First-principles data

## Al1 Cu3 Zn4 (No. 12)
r²SCAN results
intensity reflection coefficient at 450 nm: 71 %
intensity reflection coefficient at 550 nm: 69 %
intensity reflection coefficient at 633 nm: 66 %
intensity reflection coefficient at 650 nm: 65 %

## Bi1 Ni4 Sb3 Sr2 (No. 115)
r²SCAN results
intensity reflection coefficient at 450 nm: 31 %
intensity reflection coefficient at 550 nm: 35 %
intensity reflection coefficient at 633 nm: 47 %
intensity reflection coefficient at 650 nm: 49 %

## ordered LaPd$_2$Sb$_{0.5}$As$_{1.5}$ (No. 115)
r²SCAN results
intensity reflection coefficient at 450 nm: 45 %
intensity reflection coefficient at 550 nm: 46 %
intensity reflection coefficient at 633 nm: 44 %
intensity reflection coefficient at 650 nm: 44 %

## Al1 Au1 Cu1 Mg3 Y3 (No. 174)
r²SCAN results
intensity reflection coefficient at 450 nm: 55 %
intensity reflection coefficient at 550 nm: 67 %
intensity reflection coefficient at 633 nm: 64 %
intensity reflection coefficient at 650 nm: 64 %

## Al1 Ca2 Zn7 (No. 115)
r²SCAN results
intensity reflection coefficient at 450 nm: 52 %
intensity reflection coefficient at 550 nm: 70 %
intensity reflection coefficient at 633 nm: 70 %
intensity reflection coefficient at 650 nm: 71 %

## Ir1 Sb1 Sr1 (No. 62)
r²SCAN results
intensity reflection coefficient at 450 nm: 33 %
intensity reflection coefficient at 550 nm: 37 %
intensity reflection coefficient at 633 nm: 47 %
intensity reflection coefficient at 650 nm: 49 %

## SrAu9Al2 (I41/amd)
r²SCAN results
intensity reflection coefficient at 450 nm: 56 %
intensity reflection coefficient at 550 nm: 75 %
intensity reflection coefficient at 633 nm: 82 %
intensity reflection coefficient at 650 nm: 82 %

## Cu3InS4 (I-42m)
r²SCAN results
intensity reflection coefficient at 450 nm: 13 %
intensity reflection coefficient at 550 nm: 7 %
intensity reflection coefficient at 633 nm: 4 %
intensity reflection coefficient at 650 nm: 10 %

## Hf1 In3 Te8 Y3 (No. 166)
r2SCAN+rVV10 results
intensity reflection coefficient at 450 nm: 40 %
intensity reflection coefficient at 550 nm: 39 %
intensity reflection coefficient at 633 nm: 37 %
intensity reflection coefficient at 650 nm: 37 %

## Ce1 Ni9 Si2 (No. 141)
r²SCAN results
intensity reflection coefficient at 450 nm: 61 %
intensity reflection coefficient at 550 nm: 66 %
intensity reflection coefficient at 633 nm: 67 %
intensity reflection coefficient at 650 nm: 67 %

## Ag1 In3 Zr12 (No. 123)
r²SCAN results
intensity reflection coefficient at 450 nm: 51 %
intensity reflection coefficient at 550 nm: 57 %
intensity reflection coefficient at 633 nm: 60 %
intensity reflection coefficient at 650 nm: 61 %

## In2 Pd4 Sr1 Y1 (No. 187)
r²SCAN results
intensity reflection coefficient at 450 nm: 40 %
intensity reflection coefficient at 550 nm: 45 %
intensity reflection coefficient at 633 nm: 61 %
intensity reflection coefficient at 650 nm: 64 %

## Cu1 Ni2 Zn8 (No. 12)
r²SCAN results
intensity reflection coefficient at 450 nm: 63 %
intensity reflection coefficient at 550 nm: 61 %
intensity reflection coefficient at 633 nm: 62 %
intensity reflection coefficient at 650 nm: 62 %

## Ir1 Sn1 Sr1 Zn1 (No. 160)
r²SCAN results
intensity reflection coefficient at 450 nm: 54 %
intensity reflection coefficient at 550 nm: 53 %
intensity reflection coefficient at 633 nm: 59 %
intensity reflection coefficient at 650 nm: 60 %

## Bi1 Co1 In1 La4 (No. 63)
r²SCAN results
intensity reflection coefficient at 450 nm: 41 %
intensity reflection coefficient at 550 nm: 46 %
intensity reflection coefficient at 633 nm: 47 %
intensity reflection coefficient at 650 nm: 47 %

## Ir3 Mg13 (No. 167)
r²SCAN results
intensity reflection coefficient at 450 nm: 53 %
intensity reflection coefficient at 550 nm: 55 %
intensity reflection coefficient at 633 nm: 50 %
intensity reflection coefficient at 650 nm: 50 %